Computed values

Within DFT-PBEsol, ilmenite-type sodium metaniobate (R-3, #148) (under biaxial strain of -2% in the (0001) plane) (remark: without LO-TO splitting) is found to have a highest zone-center phonon of 796 cm-1.